Simulation summary

Within HISS, the Si vacancy near the interface of a SiO₂ layer on 4H-SiC(11-20) (0.7 Å from interface 1 inside the 4H-SiC, coordinated by 3 C and 1 O) (remark: one site in one model; the defect moves or rebonds away from this site; includes a wider rearrangement of the stack; its rebonding leaves an atom further out short of a bond; the same calculation in HSE06 missed its lab check) is found to have an effective U for charge state 0 of -0.50 eV, an effective U for charge state -1 of 0.51 eV and an effective U for charge state -2 of -0.07 eV.
an O vacancy near the interface of SiO2 on Si(110) (2.6 Å into the amorphous SiO2 from interface 2, at a site bonded to 2 Si) was studied in HISS (remark: one site in one model; the carrier is trapped on other atoms nearby; its rebonding leaves an atom further out short of a bond; the same calculation in HSE06 missed its lab check), where its effective U for charge state +1 equals -1.09 eV.